Task: estimate the PBEsol ΔSCF on r2SCAN geometries result for the complex formed by a substitutional chlorine impurity at the selenium site and a substitutional tantalum impurity at the tungsten site in 2H-WSe2 (2H polytype, at the measured lattice, charge 0, atom: Se with 2 W at 2.53 Å and 1 Ta at 2.56 Å, 2.6 Å from the defect) (remark: such values missed their lab check, which had only other elements).
Answer: core-level Se 3d binding-energy shift (relative to the perfect crystal) -0.21 eV